Simulation summary

[rev-vdW-DF2] bare Au(111) substrate, ordered monolayer of the phosphonic acid C11H25O3P (R-PO(OH)2 → RPO3H* + ½ H2, R = undecyl), 3.43 × 10¹⁴ molecules/cm², 1 per cell (remark: not checked against measurements; without the herringbone reconstruction): monolayer formation energy per molecule from the uncoated substrate and the vapor (negative values favorable) = -1.24 eV, ΔE_rxn per unit area (vs uncoated surface + gas, negative if exothermic) = -4.3 eV/nm², WF of the uncoated surface = 5.46 eV
[PBE0-D3(BJ)/SMD//B3LYP-D4] reaction of CH3C(O)OOH with Si(OH)3(Si(GeH3)2(SiH3)) in water to give CH3COOH and Si(OH)3(OSi(GeH3)2(SiH3)), solutes in molecular (undissociated) form, 1 M in pure water, implicit solvation only (remark: checked against only a few measurements): free-energy change ΔG from reactants to products at 25 °C = -488.4 kJ/mol
[binary-encounter-Bethe (BEB) theory on G0W0 levels//ωB97X-D3(BJ)] gaseous AlCl2(hfac), name: dichloro(hexafluoroacetylacetonato)aluminium (remark: not checked against measurements): k_ion (Maxwellian electrons, kBT = 2 eV) = 2.4e-16 m³/s, k_ion (Maxwellian electrons, kBT = 3 eV) = 2.6e-15 m³/s, k_ion (Maxwellian electrons, kBT = 5 eV) = 2.1e-14 m³/s, k_ion (Maxwellian electrons, kBT = 10 eV) = 1.4e-13 m³/s
[binary-encounter-Bethe (BEB) theory on G0W0 levels//ωB97X-D3(BJ)] gaseous GaMe2(OCH2CF3), name: dimethyl(2,2,2-trifluoroethoxo)gallium (remark: not checked against measurements): 100 eV total electron ionisation (EI) cross-section = 18.1 Å², 200 eV total electron ionisation (EI) cross-section = 15.6 Å², 500 eV total electron ionisation (EI) cross-section = 9.95 Å², 1000 eV total electron ionisation (EI) cross-section = 6.28 Å²
[optB86b-vdW] a bilayer of H-WSTe (Te-W-S from the bottom) on H-WSTe (S-W-Te from the bottom) sliding from AbA BcB to AbA CaC stacking, sites lettered from the bottom, anions in capitals (remark: not checked against measurements; sensitive to the choice of valence shells): interlayer binding energy Eb = 24.57 meV Å⁻², interlayer slip barrier = 14.62 meV per unit cell, sliding barrier per area ΔE/A = 1.510 meV Å⁻², maximum interfacial shear stress between the sliding layers = 395 MPa
[ωB97X-D3(BJ)] the gas-phase oxidative addition Pt(CH3)2(cod) + N2H4 → Pt(CH3)2(NH2)2(cod), cod: 1,5-cyclooctadiene (remark: the path may end in a higher isomer of the product): entropy change of the reaction at 298 K and 1 bar = -163.1 J/(mol K), zero-point energy correction to the reaction enthalpy = 1.5 kJ/mol
[r²SCAN+rVV10] bare anatase TiO2(001), etch step Cl2(g) → Cl (on 1 O and 1 Ti) + Cl (on 1 Ti), with the surface's Ti-O parted (Cl2 breaking its Cl-Cl bond), 1.28 nm² cell (remark: not checked against measurements; a higher saddle may lie on the way; a lower path may exist; the saddle covers only a later part of the step; the surface is metastable, as it has a lower form): ETS − EIS = 0.06 eV, apparent activation barrier relative to the separated reactants = -0.95 eV
[optB88-vdW//rev-vdW-DF2] the reaction (CH3)2NNH2* → N(CH3)2* + NH2* on Rh(111) precovered with 1.9 (MeCp) per nm², 1.57 nm² cell (remark: the same calculation in rev-vdW-DF2 missed its lab check on clean surfaces' barriers; any barrier to entering the layer is left out): apparent activation barrier, referenced to the gas-phase reactant = -1.02 eV
[rev-vdW-DF2] Ru(tmm)(CO)3 adsorbed on Ru(10-15) precovered with 8.9 O per nm², 1.69 nm² cell, tmm: trimethylenemethane (remark: the layer rearranges into a higher form than its reference, and a lower one may exist; an adsorbed state may be short-lived; the layer has a lower arrangement that the search missed; the search may have missed a lower arrangement of the layer): minimum Ru-Ru bond length between adsorbate and surface = 2.73 Å, minimum bond length from adsorbed-species carbon to surface ruthenium = 2.05 Å, minimum bond length from adsorbed-species oxygen to surface ruthenium = 2.18 Å, longest ruthenium-carbon bond length in the adsorbate = 2.21 Å, largest C-C bond length inside the adsorbate = 1.47 Å, longest carbon-oxygen bond length in the adsorbate = 1.24 Å
[LAK on r²SCAN geometries] amorphous In-Ga-Zn-O (In:Ga:Zn = 5:1:6), O atom (bonded to 1 In, 1 Ga and 1 Zn; 3.04 Å from the defect) at an O vacancy with one H 2.1 Å away (charge -1; as H on metal; the missing O was bonded to 2 In and 2 Zn; the metals nearest to the vacant site are In at 1.4 Å, Zn at 2.2 Å, Zn at 2.6 Å, Zn at 2.7 Å and In at 2.7 Å) (remark: such values missed their lab check; a learned potential made the glass; the structure isn't a minimum in HSE06; it may ionize in a larger cell; metals trap two of the electrons, and in HSE06 such forms are almost never as stable as charge +1): ¹⁷O C_Q = 4.68 MHz
[HSE06 on r²SCAN geometries] amorphous In-Ga-Zn-O (In:Ga:Zn = 10:1:1), In atom (bonded to 6 O at 2.09 to 2.28 Å), non-defective cell, melt-quench realization 7 (remark: such values missed their lab check, which had only other elements; a learned potential made the glass): ¹¹⁵In NQCC (C_Q) = -202 MHz
[HSE06 on r²SCAN geometries] In-Zn-O in the amorphous phase (In:Zn at. ratio 2:1), H atom (neighbours In at 1.77 Å (which has 4 O), In at 2.41 Å (3 O); nearest O at 2.43 and 2.69 Å) at an O vacancy with one H 2.8 Å away (charge -1; as H on metal; the missing O was bonded to 3 In; the metals nearest to the vacant site are In at 1.4 Å, Zn at 2.0 Å, Zn at 2.4 Å, In at 2.5 Å and Zn at 3.2 Å) (remark: such values missed their lab check, which had only other elements; a learned potential made the glass; the structure isn't a minimum in HSE06; it may ionize in a larger cell; metals trap two of the electrons, and in HSE06 such forms are almost never as stable as charge +1): ²H quadrupole coupling constant C_Q = 0.049 MHz, η (EFG) = 0.22